{"formula": "bare Ru(0001)", "case": "O atom (bonded to C and Hf, and to Ru of the surface; one of 3 alike) of intact adsorbed Hf(OMe)4, coverage 0.99 per nm²", "xc": "r2SCAN ΔSCF on r2SCAN+rVV10 geometries", "remark": "not checked against measurements", "core-level O 1s binding-energy shift (relative to O bonded to C and Hf in gaseous Hf(OMe)4, after adding the adsorbate-free surface's work function) [eV]": -0.73, "initial-state part of the O 1s shift (relative to O bonded to C and Hf in gaseous Hf(OMe)4, after adding the adsorbate-free surface's work function) [eV]": 1.87, "final-state (screening) part of the O 1s shift (relative to O bonded to C and Hf in gaseous Hf(OMe)4, after adding the adsorbate-free surface's work function) [eV]": -2.60}